orthorhombic KLi2AuO2 (space group Imm2) by MACE-MPA-0 (machine-learned potential) => volume per atom 16.2 Å³ per atom
trigonal Ga5AlN6 (space group P3m1) by GFN1-xTB (tight binding) => volume per atom 12.9 Å³ per atom
Ga4AlP2As3 (space group R3m), -2.25% biaxial strain in the (0001) plane by PBE+D4 => volume per atom 21.0 Å³ per atom
tetragonal CsV2P2 (space group I4/mmm) by PET-OMat-S (machine-learned potential) => volume per atom 23.7 Å³ per atom